1. Pm-3m MgAu(110) on P63/mmc VP(10-10): r2SCAN+rVV10 work of separation W_sep 1.63 J/m^2, shortest interatomic distance across the interface 2.39 angstrom, contact potential difference V_CPD -0.65 eV
2. NiAl(110) on B-ended W2B(001) (CuAl2 structure): r2SCAN+rVV10 work of separation W_sep 3.59 J/m^2, work of adhesion (capped at twice the metal surface energy) 3.59 J/m^2, contact angle 37 deg, equilibrium interfacial distance d_0 1.58 angstrom
3. cubic NiAl(110)/tetragonal BaSrTi₂O₆(100) [perovskite (110)]: r2SCAN+rVV10 (remark: this method failed a lab check: work of separation) work of separation W_sep 1.34 J/m^2
4. rhombohedral AlF₃(0001)/trigonal ZrS₂(0001): r2SCAN+rVV10 work of separation W_sep 0.15 J/m^2, shortest interatomic distance across the interface 2.97 angstrom, interface dipole Δ 0.06 eV